First-principles data

Hg3ZnS4 [Cm] by DFT (PBEsol) → G_H 18.80 GPa, Young's modulus (Voigt–Reuss–Hill average) 51.36 GPa, Poisson's ratio ν_H in the Hill approximation 0.366, longitudinal sound velocity v_l (polycrystalline) 3.568 km s⁻¹, transverse sound velocity v_t of the polycrystalline aggregate 1.641 km s⁻¹, θ_D from the mean sound velocity 191.8 K
WPd4 [I4/m], (001) surface, 7.6 Å film by DFT (r2SCAN) → near-Fermi-level density of states (DOS, window half-width ≈ 0.2 eV) 0.804 states/eV per atom